Computed values

## clean Ge(100)-p(2×2) buckled-dimer surface after addition of 6.3 HCl per nm², recoil ejection of Cl from the surface, outermost Cl atom with 1 Cl-Ge bond to the surface, recoil along the outward surface normal, 1.28 nm² cell, 0 K
r2SCAN+rVV10 on r2SCAN geometries results
remark: the same calculation in r2SCAN missed its lab check on differences between elements' cohesive energies
energy required to fully detach neutral Cl without re-optimisation of any atomic positions: 3.87 eV

## TiN(100) after 5.6 per nm² N-to-2 O replacements on the bare surface, recoil ejection of O from the surface, O bonded to 4 Ti atoms of the slab and 2.09 Å lower than the highest atom, initial velocity along the outward normal, 0.71 nm² supercell, T = 0 K
PBEsol on r2SCAN geometries results
remark: not checked against measurements
energy required to fully detach neutral O without re-optimisation of any atomic positions: 9.04 eV